## low-density amorphous InGaZnO4 (4.75 g/cm³), In atom (bonded to 4 O at 2.03 to 2.16 Å), defect-free, melt-quenched sample 1
HSE06 on r2SCAN geometries results
remark: such values missed their lab check, which had only other elements; a learned potential made the glass
¹¹⁵In C_Q: -387 MHz

## alpha-quartz silica [P3221, No. 154], Nb atom occupying a Si lattice site, μ_tot(q = -1) = 2 μB, μ_tot(q = -2) = 1 μB
DD-r2SCAN results
remark: such values missed their lab check
Franck–Condon relaxation energy in charge state -1 after a vertical transition from charge state -2: 4.09 eV